DFT results

Formula	Space group	Theory	Result	measured
GeRh₂	Fm3̄m, cubic	r²SCAN	ρ 9.98 g/cc; crystal binding energy relative to isolated atoms 5.33 eV atom⁻¹; D(E_F) 0.589 per eV per atom	GeRh2 (Pnma): density = 11 g/cm³
O₅₀Si₂₄	R3m, rhombohedral	r²SCAN	ρ 1.46 g/cc; formation energy with respect to competing phases 23 meV per atom; crystal binding energy relative to isolated atoms 6.35 eV atom⁻¹	-
BaCuAl3Si3O12	P-3	r²SCAN	ρ 3.30 g/cc; formation energy with respect to competing phases 63 meV per atom; crystal binding energy relative to isolated atoms 6.22 eV atom⁻¹	-
Ag₂GeHgSSe₃	Cm, monoclinic	r2SCAN+rVV10	ρ 6.30 g/cc; formation energy with respect to competing phases 24 meV per atom; crystal binding energy relative to isolated atoms 3.02 eV atom⁻¹	-